Computed values

When Pt2Ni3U [Imm2, No. 44] is calculated with r2SCAN meta-GGA, the formation energy from the elements is -0.36 eV/atom.
We ran r2SCAN+D3(BJ) on substitutional germanium on the boron site (Ge(B)) in SrB2PtO6 [R-3, No. 148] (25% Ge) and found that its M_tot per cell is 1 μ_B and its maximum atom-resolved spin moment is 0.166 μ_B.
We ran DFT (PBEsol) on substitutional selenium on the silicon site (Se(Si)) in alpha-quartz silicon(IV) oxide (1 in 9) and found that its unit cell dimension c is 5.248 Å, its average bond length at the dopant site (4 nearest neighbors) is 1.838 Å and its relative change in volume per atom is 4.378 %.
We ran r2SCAN meta-GGA on substitutional cadmium on the tin site (Cd(Sn)) in Sn2Ni9W [P4/mmm, No. 123] (1 in 8) and found that its a is 3.659 Å, its unit cell dimension c is 10.96 Å, its average bond length at the dopant site (12 nearest neighbors) is 2.625 Å and its relative change in volume per atom is -0.154 %.
When SnCuSb [F-43m, No. 216] is calculated with r2SCAN meta-GGA, the formation energy from the elements is 0.11 eV/atom.
When Heusler MnCo2Si [Fm-3m] is calculated with HISS, the near-Fermi-level density of states (DOS, window half-width ≈ 0.4 eV) is 0.365 states/eV per atom, the electron spin polarization in an energy window around EF is -21.21 % and the maximum atom-resolved spin moment is 3.651 μ_B. When MnCo2Si (Fm-3m) is measured, the ordered moment is 3.57 μB (Heusler, for Mn).
We ran r2SCAN meta-GGA on substitutional cobalt on the manganese site (Co(Mn)) in MnAl (manganese aluminum) [Pm-3m, No. 221] (1 in 16) and found that its near-Fermi-level density of states (DOS, window half-width ≈ 0.4 eV) is 0.512 states/eV per atom, its electron spin polarization in an energy window around EF is -35.23 %, its M_tot per cell is 49.27 μ_B and its maximum atom-resolved spin moment is 3.425 μ_B.
When a neutral vacant boron site (Va(B)) (site 2 of 2) in Ta4B3Sn [P63/mmc, No. 194] (48-atom cell) is calculated with r2SCAN meta-GGA, the near-Fermi-level density of states (DOS, window half-width ≈ 0.4 eV) is 0.281 states/eV per atom.
We ran optB88-vdW on InPd2RuMg3Ge2 [Amm2, No. 38] (remark: doubtful: it includes the strain energy of another functional's geometry) and found that its formation energy from the elements is -0.43 eV/atom.
When the ordered Bi2S2.5Se0.5(010) surface [C2/m, No. 12] (8.1 Å film) is calculated with PET-OMat-S+D3(BJ) (machine-learned potential), the surface energy σ is 0.45 J/m².
When neutral antisite magnesium on the hafnium sublattice (Mg(Hf)) in HfMg2O4 [I41/amd, No. 141] (28-atom cell) is calculated with DFT (PBEsol), the M_tot per cell is 1.999 μ_B and the maximum atom-resolved spin moment is 0.297 μ_B.
When Te substituting for P (next to 4 In) in InGaP2 [P-4m2] (1 in 12) is calculated with DFT (PBEsol), the substitutional energy is 1.09 eV.